Relaxed structures from a DFT study of these cases:
- tetrakis(dimethylamido)hafnium adsorbed on a full inhibitor layer of 3-hexyne (bound by hexyne + H* → C6H11*; 2.8 per nm²) on wurtzite CoO(0001) with 5.7 bridging OH per nm² (a model of cobalt's native oxide)
- the reaction O-[C6H11]* + Hf(NMe2)4 → O-Hf(NMe2)3* + [C6H11]NMe2* (Hf(NMe2)4 = tetrakis(dimethylamido)hafnium) at a full inhibitor layer of 3-hexyne (bound by hexyne + H* → C6H11*; 2.8 per nm²) on wurtzite CoO(0001) with 5.7 bridging OH per nm² (a model of cobalt's native oxide)
- the reaction O-H* + Hf(NMe2)4 → O-Hf(NMe2)3* + HNMe2 (Hf(NMe2)4 = tetrakis(dimethylamido)hafnium) at a full inhibitor layer of 3-hexyne (bound by hexyne + H* → C6H11*; 2.8 per nm²) on wurtzite CoO(0001) with 5.7 bridging OH per nm² (a model of cobalt's native oxide)
- tetrakis(dimethylamido)hafnium adsorbed on a full inhibitor layer of 3-hexyne (bound by hexyne + H* → C6H11*; 2.8 per nm²), less one molecule per cell, on wurtzite CoO(0001) with 5.7 bridging OH per nm² (a model of cobalt's native oxide)
- the reaction O-H* + Hf(NMe2)4 → O-Hf(NMe2)3* + HNMe2 (Hf(NMe2)4 = tetrakis(dimethylamido)hafnium) at a full inhibitor layer of 3-hexyne (bound by hexyne + H* → C6H11*; 2.8 per nm²), less one molecule per cell, on wurtzite CoO(0001) with 5.7 bridging OH per nm² (a model of cobalt's native oxide)
- the reaction O-[C6H11]* + Hf(NMe2)4 → O-Hf(NMe2)3* + [C6H11]NMe2* (Hf(NMe2)4 = tetrakis(dimethylamido)hafnium) at a full inhibitor layer of 3-hexyne (bound by hexyne + H* → C6H11*; 2.8 per nm²), less one molecule per cell, on wurtzite CoO(0001) with 5.7 bridging OH per nm² (a model of cobalt's native oxide)

They can include metastable forms and reference structures, such as a clean host or a free molecule. Learned potentials proposed many of the starting structures, and made any amorphous part.

A slab (C26Co48H70HfN4O56), relaxed in r2SCAN+rVV10 with the first 40 atoms held:
205
Lattice="12.7368 0 0 -6.3684 11.0304 0 0 0 30" pbc="T T F"
H 1.754 0.906 6
H 8.122 0.905 6.001
H 0.161 3.662 6
H 6.529 3.664 6.001
H -1.429 6.42 6.001
H 4.937 6.42 6
H -3.023 9.176 6.001
H 3.343 9.177 6.001
O 1.616 0.841 6.953
O 7.983 0.842 6.953
O 4.662 0.851 7.036
O 11.029 0.853 7.035
O 0.023 3.599 6.952
O 3.07 3.609 7.035
O 6.391 3.6 6.953
O 9.437 3.61 7.036
O -1.568 6.356 6.953
O 1.477 6.366 7.035
O 4.799 6.357 6.953
O 7.845 6.368 7.035
O -3.161 9.113 6.953
O -0.115 9.124 7.035
O 3.206 9.114 6.953
O 6.253 9.125 7.036
Co -0.131 1.685 7.573
Co 6.237 1.686 7.574
Co -1.722 4.443 7.574
Co 4.645 4.444 7.575
Co -3.314 7.199 7.574
Co 3.053 7.201 7.575
Co -4.906 9.958 7.574
Co 1.461 9.959 7.574
Co 3.227 1.888 7.74
Co 9.595 1.89 7.74
Co 1.635 4.645 7.739
Co 8.002 4.647 7.74
Co 0.044 7.403 7.741
Co 6.411 7.405 7.74
Co -1.549 10.16 7.74
Co 4.818 10.162 7.739
O -0.071 1.849 9.515
O 6.342 1.814 9.535
O 4.762 4.535 9.515
O -1.649 4.603 9.515
O 3.169 7.348 9.52
O -3.247 7.357 9.517
O -4.824 10.133 9.504
O 1.551 10.054 9.517
O 3.223 1.841 9.697
O 9.532 1.875 9.702
O 1.628 4.613 9.691
O 7.958 4.63 9.715
O 0.027 7.348 9.695
O 6.377 7.396 9.696
O -1.56 10.133 9.695
O 4.772 10.167 9.704
Co 1.548 0.952 10.114
Co -0.033 3.701 10.123
Co 4.754 6.386 10.107
Co -1.638 6.451 10.138
Co -3.219 9.214 10.115
Co 7.923 0.86 10.157
Co 6.345 3.641 10.215
Co 3.151 9.182 10.185
Co 6.369 9.249 10.346
Co 4.798 0.931 10.421
Co 11.123 0.98 10.391
Co 3.204 3.683 10.389
Co 9.551 3.717 10.384
Co 1.624 6.452 10.389
Co 7.955 6.477 10.389
Co 0.004 9.187 10.393
O 1.515 0.911 12.033
O -0.043 3.652 12.04
O 4.846 6.187 12.012
O -3.264 9.183 12.027
O 7.998 0.628 12.064
O -1.683 6.425 12.06
O 3.224 9.1 12.118
O 6.414 3.537 12.162
O 3.177 3.661 12.346
O 1.665 6.454 12.349
O 6.354 9.267 12.331
O 4.799 0.922 12.403
O 11.074 1.022 12.394
O 9.559 3.723 12.381
O 7.901 6.496 12.398
O -0.049 9.15 12.352
Co -4.743 10.177 12.741
Co 6.527 1.695 12.84
Co 0.028 1.894 12.781
Co -1.525 4.654 12.755
Co 3.373 7.254 12.765
Co -3.174 7.425 12.782
Co 6.214 7.37 12.83
Co 9.355 1.825 12.898
Co 4.868 4.474 12.867
Co 7.876 4.601 12.916
Co 1.643 9.926 12.909
Co 4.681 10.149 12.883
Co 3.054 1.786 12.988
Co 1.496 4.551 13.002
Co -0.114 7.286 13.004
Co -1.724 10.051 13.024
O -0.11 5.462 14.042
O 1.415 2.643 14.093
O 4.776 7.571 14.15
O -1.875 8.22 14.1
O -3.412 10.903 14.125
O 7.904 1.946 14.236
H 2.567 8.387 14.502
H 7.804 2.786 14.72
H 4.742 8.382 14.676
H 5.263 3.185 14.813
O 4.232 10.346 14.805
O 7.487 4.556 14.871
C 2.099 9.283 14.929
H 2.994 4.244 15.023
C 5.125 4.258 15.008
H -0.226 5.461 14.995
H -2.048 8.302 15.043
H 1.346 2.591 15.051
H 7.535 8.968 15.064
H 0.198 8.351 15.181
H 10.13 3.532 15.265
C 6.318 4.934 15.305
C 3.06 10.227 15.34
H 0.807 0.394 15.419
C 2.898 0.022 15.473
H 4.945 0.346 15.63
C 3.805 4.645 15.644
H 3.699 5.733 15.607
H -2.927 5.942 15.625
H -0.898 3.672 15.734
H 6.978 6.893 15.678
C 0.906 8.926 15.788
C -4.848 10.87 16.044
H 9.166 1.153 16.07
C -1.921 3.542 16.128
C -5.261 9.4 16.069
H 0.35 9.822 16.08
C 4.01 0.273 16.189
C 6.374 6.145 16.197
H -1.306 6.266 16.28
H 5.388 6.575 16.362
H 6.445 9.284 16.411
C 9.168 0.141 16.481
C -2.314 5.894 16.539
H 10.785 2.548 16.586
H 1.819 7.193 16.714
H -4.605 8.818 16.722
H 1.808 11.004 16.9
C 1.272 8.091 17.016
H 1.462 0.255 17.053
H 3.62 3.042 17.092
C 3.596 4.134 17.068
N -2.289 4.562 17.09
H 11.226 0.238 17.16
H -2.727 6.596 17.268
H 8 5.299 17.357
H 7.575 2.686 17.484
H 2.631 4.461 17.465
C 7.049 5.805 17.529
C 10.238 0.009 17.564
H 0.383 7.775 17.571
C 4.102 0.422 17.677
H 4.375 4.501 17.74
H 1.915 8.652 17.7
H 4.812 1.222 17.912
H -0.838 9.848 18.029
H 3.903 10.026 17.973
H 3.142 0.742 18.094
H 0.833 2.428 18.134
H 6.426 5.15 18.14
H 7.238 6.717 18.099
H 0.319 4.121 18.167
H -2.521 9.362 18.222
H 10.032 0.701 18.383
C -1.813 10.177 18.394
C 7.437 2.415 18.534
H 7.34 1.32 18.593
C 0.444 3.227 18.788
H 6.477 2.84 18.868
Hf 10.241 3.947 19.011
N 8.536 2.894 19.335
N -0.809 2.852 19.409
H 1.229 3.444 19.529
H -1.73 10.336 19.473
H -0.317 0.802 19.593
H -0.469 5.953 19.834
H -1.406 7.454 19.903
N -2.539 5.675 20.083
C -0.662 1.654 20.202
C -1.328 6.435 20.313
H -3.865 7.302 20.33
H 8.148 5.698 20.526
H 11.123 1.365 20.655
C 8.394 2.533 20.733
C 9.049 6.286 20.715
H 8.398 1.443 20.885
H 0.068 1.787 21.015
H 7.462 2.927 21.166
H 9.22 2.947 21.331
H -1.096 6.529 21.385
H -3.559 6.373 21.805

A slab (C26Co48H70HfN4O56), relaxed in r2SCAN+rVV10 with the first 40 atoms held:
205
Lattice="12.7368 0 0 -6.3684 11.0304 0 0 0 30" pbc="T T F"
H 1.754 0.906 6
H 8.122 0.905 6.001
H 0.161 3.662 6
H 6.529 3.664 6.001
H -1.429 6.42 6.001
H 4.937 6.42 6
H -3.023 9.176 6.001
H 3.343 9.177 6.001
O 1.616 0.841 6.953
O 7.983 0.842 6.953
O 4.662 0.851 7.036
O 11.029 0.853 7.035
O 0.023 3.599 6.952
O 3.07 3.609 7.035
O 6.391 3.6 6.953
O 9.437 3.61 7.036
O -1.568 6.356 6.953
O 1.477 6.366 7.035
O 4.799 6.357 6.953
O 7.845 6.368 7.035
O -3.161 9.113 6.953
O -0.115 9.124 7.035
O 3.206 9.114 6.953
O 6.253 9.125 7.036
Co -0.131 1.685 7.573
Co 6.237 1.686 7.574
Co -1.722 4.443 7.574
Co 4.645 4.444 7.575
Co -3.314 7.199 7.574
Co 3.053 7.201 7.575
Co -4.906 9.958 7.574
Co 1.461 9.959 7.574
Co 3.227 1.888 7.74
Co 9.595 1.89 7.74
Co 1.635 4.645 7.739
Co 8.002 4.647 7.74
Co 0.044 7.403 7.741
Co 6.411 7.405 7.74
Co -1.549 10.16 7.74
Co 4.818 10.162 7.739
O -0.063 1.841 9.517
O 6.326 1.811 9.536
O 4.762 4.537 9.513
O -1.641 4.603 9.513
O 3.166 7.343 9.521
O -3.248 7.351 9.519
O -4.818 10.123 9.505
O 1.556 10.053 9.516
O 3.226 1.836 9.698
O 9.542 1.877 9.698
O 1.631 4.617 9.69
O 7.958 4.628 9.716
O 0.03 7.354 9.695
O 6.373 7.39 9.695
O -1.557 10.132 9.699
O 4.775 10.166 9.707
Co 1.555 0.941 10.118
Co 7.922 0.869 10.126
Co -0.025 3.698 10.116
Co 4.751 6.384 10.114
Co -1.633 6.452 10.135
Co -3.213 9.207 10.118
Co 6.339 3.64 10.211
Co 3.155 9.175 10.182
Co 6.372 9.241 10.345
Co 4.792 0.924 10.439
Co 11.129 0.98 10.394
Co 3.205 3.682 10.384
Co 9.557 3.719 10.376
Co 1.621 6.454 10.396
Co 7.95 6.476 10.392
Co 0.008 9.19 10.404
O 7.999 0.672 12.032
O 1.53 0.88 12.037
O -0.025 3.639 12.033
O 4.833 6.186 12.019
O -3.25 9.163 12.034
O -1.67 6.416 12.054
O 3.227 9.09 12.119
O 6.406 3.537 12.156
O 3.183 3.656 12.334
O 6.353 9.244 12.329
O 4.787 0.903 12.433
O 11.082 1.028 12.402
O 9.57 3.725 12.371
O 1.651 6.461 12.358
O 7.891 6.503 12.401
O -0.031 9.162 12.364
Co -1.507 4.644 12.745
Co -4.741 10.142 12.745
Co 6.518 1.697 12.839
Co 0.053 1.885 12.772
Co 3.359 7.248 12.788
Co -3.164 7.402 12.78
Co 9.359 1.837 12.9
Co 4.862 4.477 12.881
Co 7.882 4.598 12.876
Co 6.19 7.359 12.859
Co 1.668 9.977 12.864
Co 4.688 10.153 12.854
Co 3.051 1.781 12.999
Co 1.506 4.555 13.001
Co -0.116 7.295 13.028
Co -1.729 10.031 13.041
O -0.115 5.447 14.042
O 1.458 2.656 14.071
O -1.831 8.179 14.106
O 7.903 1.944 14.237
O 4.736 7.554 14.181
O -3.479 10.858 14.173
H 4.672 8.411 14.637
H 2.34 8.588 14.598
H 7.812 2.789 14.708
H 5.331 3.19 14.769
O 7.517 4.596 14.83
O 4.348 10.211 14.804
H 1.403 2.553 15.025
C 5.168 4.255 15
H -0.23 5.378 14.994
C 2.056 9.589 14.955
H 3.025 4.367 15.096
H -1.987 8.254 15.054
H -0.095 9.746 15.07
H -1.631 3.126 15.277
C 6.367 4.924 15.322
H -5.478 9.729 15.302
C 3.168 10.363 15.322
H 0.142 1.017 15.445
H 8.039 7.186 15.437
H -2.315 4.757 15.456
C -3.605 10.743 15.518
C 0.762 9.608 15.741
C 3.886 4.545 15.755
H 0.547 7.456 15.84
H 4.742 0.258 15.933
H 9.508 3.356 16.007
C 10.513 3.775 15.951
H 3.843 5.606 16.009
H 5.616 6.783 16.004
C -4.969 10.369 16.035
H 10.263 1.084 16.251
C 6.39 6.074 16.302
C 9.486 0.343 16.437
C 0.512 0.545 16.358
C 7.741 6.764 16.402
H 0.739 10.465 16.415
C -2.579 10.974 16.358
H 8.53 0.864 16.459
H 0.358 3.696 16.539
C 0.532 8.315 16.52
H 3.684 2.618 16.735
H 8.533 6.076 16.708
H 12.372 0.238 16.926
H 1.061 1.285 16.949
H -0.156 5.365 16.88
H -4.847 9.774 16.943
C 3.705 3.679 17.003
H -0.437 8.321 17.028
H 7.696 7.577 17.126
C -0.253 4.315 17.215
N -1.626 3.867 17.261
H 6.081 5.684 17.28
H 1.312 8.151 17.268
H 7.246 2.453 17.473
H 2.772 3.915 17.524
H 7.929 4.076 17.597
H 4.528 3.824 17.708
H 4.285 10.048 17.71
C 3.385 10.664 17.77
C -2.682 10.901 17.86
H 2.554 10.012 18.046
H 2.93 0.575 18.231
C 7.523 3.243 18.188
H 0.21 4.265 18.208
H -3.034 9.909 18.176
H 5.379 1.158 18.273
H -0.595 10.47 18.276
H -2.603 7.475 18.36
C 5.009 0.169 18.553
H 9.889 0.365 18.568
H 6.597 3.605 18.66
H -1.188 6.496 18.773
H -0.681 1.673 19.043
Hf 10.203 3.859 19.1
N 8.484 2.795 19.176
C -2.141 6.871 19.16
H 7.688 0.855 19.437
H 7.966 6.935 19.451
H 4.904 0.146 19.64
N -3.001 5.785 19.582
C 7.964 1.745 20.018
H 0.672 2.241 20.031
H -1.911 7.554 19.992
C -0.405 2.004 20.051
C 8.506 6.285 20.157
H 7.846 5.46 20.431
N -1.202 3.147 20.458
H 7.059 2.071 20.553
H -0.539 1.148 20.728
H 8.71 1.45 20.758
H 8.698 6.883 21.06
C -0.827 3.63 21.768
H 0.23 3.936 21.802
H -1.436 4.492 22.043
H -0.964 2.858 22.538

A slab (C26Co48H70HfN4O56), relaxed in r2SCAN+rVV10 with the first 40 atoms held:
205
Lattice="12.7368 0 0 -6.3684 11.0304 0 0 0 30" pbc="T T F"
H 1.754 0.906 6
H 8.122 0.905 6.001
H 0.161 3.662 6
H 6.529 3.664 6.001
H -1.429 6.42 6.001
H 4.937 6.42 6
H -3.023 9.176 6.001
H 3.343 9.177 6.001
O 1.616 0.841 6.953
O 7.983 0.842 6.953
O 4.662 0.851 7.036
O 11.029 0.853 7.035
O 0.023 3.599 6.952
O 3.07 3.609 7.035
O 6.391 3.6 6.953
O 9.437 3.61 7.036
O -1.568 6.356 6.953
O 1.477 6.366 7.035
O 4.799 6.357 6.953
O 7.845 6.368 7.035
O -3.161 9.113 6.953
O -0.115 9.124 7.035
O 3.206 9.114 6.953
O 6.253 9.125 7.036
Co -0.131 1.685 7.573
Co 6.237 1.686 7.574
Co -1.722 4.443 7.574
Co 4.645 4.444 7.575
Co -3.314 7.199 7.574
Co 3.053 7.201 7.575
Co -4.906 9.958 7.574
Co 1.461 9.959 7.574
Co 3.227 1.888 7.74
Co 9.595 1.89 7.74
Co 1.635 4.645 7.739
Co 8.002 4.647 7.74
Co 0.044 7.403 7.741
Co 6.411 7.405 7.74
Co -1.549 10.16 7.74
Co 4.818 10.162 7.739
O -0.065 1.848 9.515
O 6.337 1.817 9.534
O 4.759 4.537 9.514
O -1.647 4.604 9.514
O 3.164 7.347 9.522
O -3.25 7.354 9.518
O -4.816 10.129 9.505
O 1.553 10.053 9.517
O 3.223 1.84 9.697
O 9.533 1.878 9.699
O 1.626 4.618 9.691
O 7.955 4.63 9.715
O 0.03 7.354 9.697
O 6.375 7.391 9.695
O -1.555 10.132 9.698
O 4.773 10.163 9.705
Co 1.55 0.948 10.117
Co 7.921 0.863 10.143
Co -0.032 3.702 10.123
Co 4.749 6.387 10.109
Co -1.635 6.454 10.133
Co -3.212 9.21 10.117
Co 6.339 3.644 10.215
Co 3.15 9.179 10.189
Co 6.373 9.244 10.341
Co 4.797 0.929 10.422
Co 11.125 0.981 10.382
Co 3.201 3.683 10.386
Co 9.551 3.72 10.38
Co 1.62 6.454 10.4
Co 7.951 6.475 10.393
Co 0.009 9.19 10.408
O 7.993 0.639 12.048
O 1.514 0.897 12.036
O -0.046 3.649 12.04
O 4.834 6.187 12.014
O -3.244 9.168 12.032
O -1.677 6.417 12.052
O 3.224 9.101 12.124
O 6.398 3.541 12.161
O 3.166 3.657 12.339
O 6.367 9.254 12.325
O 4.793 0.916 12.405
O 11.074 1.029 12.383
O 9.553 3.728 12.376
O 1.655 6.455 12.363
O 7.896 6.495 12.403
O -0.034 9.154 12.37
Co -4.731 10.162 12.738
Co 6.519 1.699 12.835
Co 0.03 1.892 12.779
Co -1.531 4.649 12.756
Co 3.365 7.256 12.779
Co -3.168 7.409 12.78
Co 6.203 7.363 12.84
Co 9.353 1.833 12.884
Co 4.851 4.476 12.869
Co 7.866 4.598 12.914
Co 1.658 9.952 12.912
Co 4.699 10.156 12.85
Co 3.049 1.781 12.987
Co 1.489 4.547 13.008
Co -0.117 7.288 13.023
Co -1.717 10.043 13.031
O -0.13 5.454 14.04
O 1.424 2.639 14.091
O -1.848 8.183 14.109
O -3.404 10.879 14.13
O 7.904 1.949 14.215
O 4.763 7.566 14.159
H 2.534 8.458 14.565
H 7.813 2.777 14.718
H 4.725 8.402 14.65
H 5.228 3.19 14.802
O 4.315 10.307 14.785
O 7.456 4.538 14.863
H 1.352 2.593 15.049
C 5.094 4.262 15.013
H 2.96 4.419 14.965
H -0.271 5.442 14.99
C 2.119 9.394 14.961
H -2.029 8.246 15.053
H 7.536 8.901 15.126
H 0.77 0.351 15.266
H -1.81 3.291 15.347
C 6.295 4.928 15.303
H 0.016 9.008 15.257
C 3.121 10.322 15.293
C -3.519 10.996 15.477
H -2.803 5.567 15.587
C 3.779 4.631 15.667
H 7.064 6.835 15.72
H 4.904 0.154 15.751
H 3.745 5.709 15.834
C 0.923 9.141 15.855
H 9.759 1.265 15.981
C -4.932 10.874 15.976
H 1.272 7.011 16.081
C -5.354 9.409 16.085
H -0.339 3.815 16.19
C 6.379 6.133 16.2
C 3.937 0.121 16.255
C 9.277 0.353 16.334
C -1.364 3.431 16.348
H 5.42 6.632 16.313
H 6.325 9.315 16.337
H 8.221 0.579 16.45
H -1.332 6.128 16.423
H 0.73 10.006 16.492
C -2.306 5.627 16.568
C 1.122 7.892 16.717
H -1.267 2.445 16.813
H 3.459 2.791 16.768
H -4.759 8.886 16.838
H 1.313 0.339 16.942
C 3.478 3.868 16.957
N -2.153 4.321 17.171
H -2.903 6.279 17.209
H 7.477 2.642 17.391
H 2.507 4.16 17.37
H 7.865 5.155 17.441
H 0.258 7.701 17.36
H 2.008 7.985 17.351
H 4.597 10.759 17.549
C 6.95 5.736 17.565
C 3.954 0.212 17.749
H 4.239 4.059 17.718
C 3.526 10.944 17.664
H 3.062 10.028 18.036
H 2.952 0.421 18.132
H 4.577 1.061 18.056
H 6.242 5.131 18.134
H -0.849 9.774 18.115
H 7.181 6.626 18.152
H -2.48 9.106 18.158
H 9.762 0.692 18.419
C 7.292 2.357 18.429
C -1.876 9.978 18.426
H 7.195 1.26 18.472
H 6.318 2.776 18.726
H 0.815 2.293 18.787
H 0.286 3.978 18.766
Hf 10.115 3.809 19.089
N 8.352 2.83 19.285
C 0.295 3.067 19.376
H -1.883 10.075 19.515
N -1.052 2.658 19.72
H -0.663 5.885 19.848
H 12.155 0.605 19.907
H -1.619 7.37 19.907
N -2.732 5.58 20.091
H 0.911 3.268 20.265
C -1.531 6.355 20.322
H -4.067 7.203 20.317
C 11.689 1.426 20.475
H 7.952 5.596 20.52
H 10.671 1.115 20.72
C 8.118 2.504 20.679
C 8.849 6.19 20.71
H 8.075 1.418 20.852
H 7.178 2.94 21.049
H 8.924 2.9 21.317
H -0.49 1.525 21.418
H -1.303 6.457 21.394
H 8.971 6.286 21.8

A slab (C18Co48H46O56), relaxed in r2SCAN+rVV10 with the first 40 atoms held:
168
Lattice="12.7368 0 0 -6.3684 11.0304 0 0 0 27.5" pbc="T T F"
H 1.754 0.906 6
H 8.122 0.905 6.001
H 0.161 3.662 6
H 6.529 3.664 6.001
H -1.429 6.42 6.001
H 4.937 6.42 6
H -3.023 9.176 6.001
H 3.343 9.177 6.001
O 1.616 0.841 6.953
O 7.983 0.842 6.953
O 4.662 0.851 7.036
O 11.029 0.853 7.035
O 0.023 3.599 6.952
O 3.07 3.609 7.035
O 6.391 3.6 6.953
O 9.437 3.61 7.036
O -1.568 6.356 6.953
O 1.477 6.366 7.035
O 4.799 6.357 6.953
O 7.845 6.368 7.035
O -3.161 9.113 6.953
O -0.115 9.124 7.035
O 3.206 9.114 6.953
O 6.253 9.125 7.036
Co -0.131 1.685 7.573
Co 6.237 1.686 7.574
Co -1.722 4.443 7.574
Co 4.645 4.444 7.574
Co -3.314 7.199 7.574
Co 3.053 7.201 7.574
Co -4.906 9.958 7.574
Co 1.461 9.959 7.574
Co 3.227 1.888 7.74
Co 9.595 1.89 7.74
Co 1.635 4.645 7.739
Co 8.002 4.647 7.74
Co 0.044 7.403 7.741
Co 6.411 7.405 7.739
Co -1.549 10.16 7.74
Co 4.818 10.162 7.739
O 6.337 1.818 9.53
O -0.065 1.85 9.515
O 4.753 4.539 9.514
O -1.641 4.608 9.513
O 3.152 7.341 9.527
O -3.243 7.354 9.518
O -4.816 10.127 9.506
O 1.555 10.05 9.516
O 3.222 1.843 9.697
O 9.535 1.876 9.696
O 1.625 4.62 9.694
O 7.957 4.634 9.712
O 0.032 7.352 9.7
O 6.368 7.39 9.694
O -1.55 10.132 9.697
O 4.771 10.159 9.705
Co 1.55 0.947 10.114
Co 7.921 0.862 10.134
Co -0.031 3.703 10.13
Co 4.742 6.388 10.112
Co -1.631 6.454 10.145
Co -3.208 9.21 10.115
Co 6.339 3.647 10.201
Co 3.149 9.173 10.193
Co 6.372 9.242 10.341
Co 4.798 0.931 10.417
Co 11.126 0.977 10.379
Co 3.197 3.685 10.392
Co 9.556 3.721 10.367
Co 1.614 6.45 10.42
Co 7.952 6.482 10.386
Co 0.012 9.188 10.411
O 7.988 0.646 12.038
O 1.515 0.896 12.034
O -0.049 3.651 12.048
O 4.818 6.194 12.018
O -3.238 9.168 12.031
O 6.401 3.546 12.143
O -1.672 6.408 12.066
O 3.225 9.093 12.129
O 3.161 3.659 12.347
O 6.368 9.25 12.326
O 4.798 0.923 12.397
O 11.071 1.018 12.378
O 9.556 3.724 12.359
O 1.637 6.446 12.394
O 7.894 6.51 12.391
O -0.025 9.15 12.372
Co -4.727 10.159 12.732
Co 6.52 1.709 12.827
Co 0.026 1.886 12.771
Co -1.535 4.64 12.774
Co 3.351 7.252 12.8
Co -3.163 7.411 12.784
Co 6.194 7.362 12.841
Co 9.352 1.832 12.867
Co 4.854 4.476 12.86
Co 7.873 4.608 12.874
Co 1.662 9.965 12.91
Co 4.699 10.145 12.855
Co 3.052 1.781 12.983
Co 1.478 4.54 13.034
Co -0.125 7.284 13.045
Co -1.707 10.046 13.019
O 1.41 2.635 14.091
O -0.167 5.422 14.1
O -1.827 8.179 14.109
O -3.39 10.885 14.114
O 7.908 1.972 14.208
O 4.76 7.553 14.178
H 2.539 8.558 14.589
H 7.836 2.812 14.693
H 4.731 8.376 14.689
H 5.319 3.195 14.762
O 7.516 4.605 14.822
O 4.364 10.338 14.795
H 1.327 2.587 15.048
C 5.162 4.26 14.986
C 2.142 9.511 14.963
H 3.032 4.193 15.068
H -0.291 5.408 15.053
H -1.994 8.247 15.054
H 7.504 8.992 15.053
C 6.353 4.939 15.295
H 0.016 9.255 15.271
C 3.188 10.387 15.324
H 0.856 0.423 15.419
H 10.487 1.997 15.454
C -3.438 11.021 15.463
H 4.988 0.247 15.614
C 3.854 4.589 15.677
H 3.718 5.675 15.689
H 6.852 6.944 15.706
H 1.203 7.148 15.942
C 0.938 9.295 15.86
C -4.816 10.877 16.041
C -5.282 9.422 16.06
C 4.054 0.198 16.175
C 6.409 6.105 16.245
H 8.386 0.861 16.259
C 9.366 0.405 16.396
C 10.448 1.473 16.415
H 6.417 9.346 16.392
H 11.433 1.043 16.594
H 5.416 6.414 16.566
C 1.073 7.985 16.638
H 0.809 10.132 16.55
H -4.654 8.813 16.713
H 1.513 0.261 17.051
H 3.813 2.923 17.054
C 3.72 4.01 17.084
H 8.3 5.503 17.117
H 10.239 2.211 17.192
H 0.193 7.776 17.252
H 1.95 8.002 17.291
C 7.294 5.763 17.447
H 2.967 10.909 17.361
H 2.75 4.257 17.527
C 4.151 0.311 17.667
H 4.499 4.395 17.746
H 4.985 0.974 17.919
H 6.893 4.916 18.008
H -1.105 9.504 17.994
H 3.257 0.787 18.08
H 7.358 6.617 18.125
H -2.848 9.328 18.183
C -2.004 9.996 18.368
H -1.898 10.119 19.448
